First-principles data

BaCu4SnSe4 (Amm2) by HSE → theoretical least direct gap 1.32 eV, density 6.08 g/cm³, energy above competing phases 49 meV/atom
CrZnK4Se4 (No. 67) by GGA-PBE → theoretical least direct gap 1.20 eV